Computed values

When WCr3O8 in Pm, no. 6 is calculated with MACE-MPA-0 (machine-learned potential), the lowest zone-center optical phonon frequency (negative if imaginary) is 54.56 1/cm. When TaWSi4 in C2/m, no. 12 ([100] axis strained uniaxially by +1.5%) is calculated with SevenNet-l3i5 (machine-learned potential), the volume per atom is 14.3 A^3/atom. When HfZr2N3 in I4/mmm (+1.6% uniaxial strain along [001]) is calculated with SevenNet-0 (machine-learned potential), the strain energy is 3.328 meV/atom and the stress along the uniaxial loading direction (positive for tension) is 5.397 GPa. We ran PET-OMat-S (machine-learned potential) on MnFe2Ni2 in P4/mmm, no. 123 ([001] axis strained uniaxially by -2.25%) and found that its strain energy is 2.439 meV/atom and its stress along the uniaxial loading direction (positive for tension) is -2.986 GPa. We ran rev-vdW-DF2 on VSnSSe3 in P3m1, no. 156 and found that its computed energy gap is 0.00 eV. We ran SCAN on WVS2Se2 in P3m1 (-1% biaxial strain in the (0001) plane) and found that its net spin moment is 0.15 μB per atom. When an ultrathin sheet of WMoTe4 (+6% uniaxial strain along the shortest lattice vector, other dimensions fixed) is calculated with GLLB-SC, the hole effective mass (harmonic mean over directions) is 0.447 m_0. When ZrSn3S4Se4 in P3m1, no. 156 is calculated with PBE+D3(BJ), the cell length a is 3.724 Å, the c-axis length is 23.75 Å, the calculated density is 5.191 g/cc, the mean NN distance is 2.635 Å, the shortest bond length from S to its first coordination sphere is 2.595 Å and the largest S–ligand distance in the first coordination shell is 2.602 Å. We ran LDA on CSi3 in Pmma, no. 51 and found that its average DOS within approximately ±0.2 eV of the Fermi level is 0.152 states/eV per atom. We ran WC on TiWCo4 in F-43m, no. 216 and found that its average DOS within approximately ±0.2 eV of the Fermi level is 1.708 states/eV per atom and its largest atomic spin magnetic moment is 0.000 μB. When MgZnO2 in P3m1 (-2.4% biaxial strain in the (0001) plane) is calculated with PBEsol, the hole effective mass (harmonic mean over directions) is 0.807 m_0, the strain energy is 11.43 meV/atom and the average in-plane stress (tensile positive) is -6.328 GPa. When Ba3HfTi2O9 in Amm2, no. 38 is calculated with PBEsol, the conduction-band effective mass is 0.81 m_0. When TiAgCoAl in Pmmm is calculated with PET-OMat-S (machine-learned potential) (remark: without LO-TO splitting), the maximum zone-center phonon frequency (no LO-TO splitting) is 337 1/cm. When In2Ga5AlN8 in P3m1 (+1.6% biaxial strain in the (0001) plane) is calculated with HSE06@PBE, the computed energy gap is 1.59 eV. When Pb5S4Te in I4/m, no. 87 is calculated with PBE, the computed energy gap is 0.27 eV. We ran PW91 on Te2SiO6 in P21/c, no. 14 (remark: doubtful: it includes the strain energy of another functional's geometry) and found that its heat of formation is -1.55 eV per atom. When TiVSi4 in F222, no. 22 is calculated with PET-OMat-S (machine-learned potential), the volume per atom is 13.5 A^3/atom. We ran PBE+D3(BJ) on W2Se3Te in P-6m2 (P3m1 order with 15% unlike pairs) and found that its volume per atom is 20.9 A^3/atom. We ran LDA on InGa3SeS3 in P3m1, no. 156 (-0.8% biaxial strain parallel to (0001)) and found that its volume per atom is 22.3 A^3/atom. When Zn2AsI in R3m, no. 160 (-1% biaxial strain parallel to (0001)) is calculated with WC, the volume per atom is 26.4 A^3/atom. We ran r2SCAN on CoNi2O4 spinel in Fd-3m, no. 227 and found that its largest atomic spin magnetic moment is 0.000 μB. We ran MACE-MPA-0 (machine-learned potential) on LiBaBi in P-6m2, no. 187 (remark: without LO-TO splitting) and found that its maximum zone-center phonon frequency (no LO-TO splitting) is 288 1/cm. When platinum(IV) selenide in P-3m1, no. 164 (fixed SnSe2 cell) is calculated with rev-vdW-DF2 (remark: without LO-TO splitting), the maximum zone-center phonon frequency (no LO-TO splitting) is 214 1/cm. We ran LDA on Al4Se3S in P3m1, no. 156 and found that its hole effective mass (harmonic mean over directions) is 0.429 m_0.